{"compound": "luzonite Ga3AlAs4", "space_group": "P-43m", "system": "Pt(Ga), ordered alloy", "method": "r²SCAN with HSE06 band edges", "remark": "may be too deep; such peaks were too low in GaN", "emission peak energy for radiative electron capture in charge state 0 [eV]": 0.70}
{"compound": "rutile germanium oxide", "system": "Pd(Ge)", "method": "r²SCAN with HSE06 band edges", "remark": "such peaks were too low in GaN", "free-to-bound emission peak (radiative hole capture, initial q = -1) [eV]": 2.36}